First-principles data

perovskite SrZrO3 with 1 Sc for Zr and 1 interstitial H in 8 formula units, lowest arrangement found, stress-free, space group P1, pseudocubic axes a ≤ b ≤ c by PBEsol on r2SCAN+rVV10 geometries (remark: not checked against measurements) -> mean Born effective charge of H along a 0.78 e, mean Born effective charge of H along b 0.31 e, mean Born effective charge of H along c 0.76 e